alpha-quartz SiO2 [P3221, no. 154], phosphorus incorporated on the silicon sublattice paired with magnesium incorporated on the silicon sublattice, μ_tot(q = +1) = 0 μB, μ_tot(q = 0) = 1 μB, q = 0 in a metastable atomic configuration; HISS + one-dimensional multiphonon theory with HSE06 coupling (remark: it has rearranged away from the named sites; a lower electronic state was found; one vibration describes it poorly; from an extrapolated curve; other routes probably dominate; such values missed their lab check badly, and real capture can be far faster); σ_n (direct multiphonon, 300 K, q = +1) 6.7e-15 cm²
dissociation of adsorbed SiHCl3 into SiHCl2* and Cl* on the Co/Si-terminated (100) surface of CoSi at a Cp precoverage of 1.9 nm⁻², lateral cell area: 1.56 nm²; rev-vdW-DF2 (remark: DFT didn't follow the whole path); Cl-Si bond length in the transition state (breaking bond) 2.15 angstrom; abs(ν_imag) at the TS, rigid slab 110 1/cm; q_ads(TS), net Bader charge -0.17 e; E_ZPE(TS) − E_ZPE(IS) -0.03 eV
an O vacancy in amorphous Ga-Zn oxide (Ga:Zn = 5:1), 174-atom sample no. 1; HISS + transition-state theory with r2SCAN prefactors (remark: a learned potential made the glass; not checked against measurements; corrected for the glass's own relaxation; a lower path may be missing); log10 diffusion coefficient (cm²/s) of the defect with charge +2 at T = 100 °C -29.9; log10 diffusion coefficient (cm²/s) of the defect with charge +2 at T = 200 °C -23.9; log10 diffusion coefficient (cm²/s) of the defect with charge +2 at T = 300 °C -20.0; log10 diffusion coefficient (cm²/s) of the defect with charge +2 at T = 400 °C -17.3
clean (110) face of AlSb, neutral Sn atom on Al's site, lateral cell area of 1.61 nm²; r2SCAN+rVV10; average Sn–host bond length in the topmost atomic layer 2.84 angstrom; mean Sn–host bond length d_avg at a site in the second atomic layer 2.83 angstrom; mean Sn–host bond length d_avg at a site in the third atomic layer 2.82 angstrom; mean Sn–host nearest-neighbor distance in the fourth atomic layer 2.81 angstrom; d_avg of the Sn–host bonds with Sn in atomic layer 6 2.85 angstrom
hydrogenated amorphous silicon carbide (SiC:H) with 42% H (modelled as Si40C44H60), reaction Si-C + HCl → Si-Cl + H-C of one molecule with one Si-C bond, at one 1.95 Å bond picked as typical, with the attacked Si bonded to 1 H and 3 C, and the leaving C to 4 Si at angles of 108°, 109° and 110° to the bond, with the molecule beside it, before it reacts; r2SCAN+rVV10 (remark: the glass is a bond-switching model); distance between the attacked Si and the leaving C 1.95 angstrom; interatomic distance from the attacked Si center to the Cl of the reacting molecule 3.54 angstrom; distance between the Cl of the molecule and the transferred H 1.30 angstrom; internuclear distance r from the migrating H to the leaving-group C 4.16 angstrom
dmap adsorbed on Ni-terminated δ-Ni2Si(100) (axes b < a < c) precovered with 15.3 Si per nm², 1.05 nm² cell, dmap: 1-dimethylamino-2-propoxide; rev-vdW-DF2 (remark: this method missed its lab check on clean surfaces); formation energy relative to CH4(g), H2O(g), NH3(g) and H2(g) 2.60 eV; change in adsorbate binding energy from the clean surface (positive = weakened, negative = strengthened) -0.01 eV
zb-Al0.67Sc0.33N:Ca,Si with Ca on 8.33% and Si on 8.33% of cation sites, 0 GPa, Al24Sc16Si4Ca4N48 quasirandom supercell, single configuration; DFT (r2SCAN) (remark: not checked against measurements); cell parameter a 4.587 angstrom
reaction Ru(cymene)(chd)* + O* → Ru(cyclo[CH2CHCHCHCHCH])(cymene)* + OH* on Ru(0001) precovered with 7.5 O per nm², 1.59 nm² cell, chd: 1,3-cyclohexadiene, cymene: p-cymene; rev-vdW-DF2 (remark: this method missed its lab check on clean surfaces' barriers; includes a transfer of charge that depends on the cell, and is probably overstated); activation barrier with respect to the separately adsorbed reactants 0.55 eV
isolated Zn adatom on O-covered Mo(110) (0.5 ML O in threefold hollows, 2×1 structure), adsorbed without reacting with the surface; DFT (PBEsol) (remark: the same calculation in r2SCAN+rVV10 missed its lab check); binding energy relative to the free atom (positive = bound) 1.04 eV
Ni substituting for Cu at the Σ5 (310)[001] symmetric tilt grain boundary in fcc Cu, one Ni atom per 0.20 nm² of boundary, pulled along its normal at 0 K with the lateral lattice held, 40-site bicrystal 3.6 Å across at its narrowest with boundaries 12 Å apart; DFT (r2SCAN) (remark: not checked against measurements; the boundary hardly binds this guest, so it's unlikely to reach this coverage; usually a few % past an instability); ideal tensile strength (ITS, max. normal stress) 16.6 GPa
freestanding (010)-oriented Hf0.5Zr0.5O2 thin film 6 cation layers thick, cut from the ferroelectric orthorhombic Pca2_1 phase, polarization parallel to c, Hf–Zr alternating plane stacking, 2 by 1 cell, uncovered surfaces, 2 Gd for Hf with 1 O vacancy per 53 Å² of cell area, dopants mid-slab; r2SCAN+rVV10 (remark: not checked against measurements; the doped film is only metastable); average effective coordination number of Gd 7.3; average length of the bonds formed by gadolinium 2.335 angstrom; mean Gd Bader charge 2.12 e; closest Gd···Gd contact distance 4.80 angstrom; d_min(Gd–V_O) 1.83 angstrom; average bond vector change in regions remote from the dopants 0.12 angstrom
chlorine interstitial (Cl_i) in amorphous In-Zn oxide with In:Zn = 1:3, at a site where it rests at charge -1 as a chloride ion, with Cl bonded to Zn at 2.43 Å, Zn at 2.71 Å, Zn at 2.72 Å, In at 2.79 Å, Fermi level at the conduction band minimum, against ½Cl2; DD-PBE0 (remark: a learned potential made the glass; not checked against measurements; one site in one model; includes a lasting rearrangement of the glass); energy required to form the defect in charge state -1 -0.51 eV
aqueous Al(OH)F(H2O)-NHAl(OH)2(H2O), before any attack on the bond shown by the dash; ωB97M-V/SMD//B3LYP-D4; bond order (Wiberg) of the Al–N linkage to the departing fragment 0.45; charge of the central Al in Knizia's intrinsic atomic orbital scheme 1.60 e; intrinsic atomic orbital (IAO) charge of the departing nitrogen -1.07 e; energy of the highest occupied molecular orbital -10.970 eV; energy of the lowest unoccupied molecular orbital (which may be diffuse) 0.445 eV
gas-phase dissociative ionization e⁻ + SeMe(tBu) → SeMe + tBu⁺ + 2 e⁻; ωB97M-V//ωB97X-D3(BJ) (remark: not checked against measurements); thermochemical reaction threshold ΔE(0 K) 9.04 eV
β-Si3N4(0001) with respective NH2 and NH surface densities of 6.0 and 6.0 nm⁻², reaction N-H* + Pt(MeCp)Me3 → N-Pt(MeCp)Me2* + CH4 (first ligand exchange), lateral cell size 1.50 nm²; HSE06-D3(BJ)//r2SCAN+rVV10 with a ωB97M-V cluster correction (remark: not checked against measurements); reactant adsorption energy (negative if bound) -0.69 eV; energy of reaction ΔE_r (reactants and products both separated) 0.33 eV; reaction energy from isolated reactants to adsorbed products (before desorption) 0.40 eV; desorption energy E_des of the gaseous product -0.07 eV
individual tungsten adatom on a two-monolayer pseudomorphic ruthenium film on Rh(111); DFT (PBEsol) (remark: the same calculation in r2SCAN+rVV10 missed its lab check on metal adatoms; the added element's arrangement is assumed); E_b of the adatom relative to the free atom (negative = bound) -7.434 eV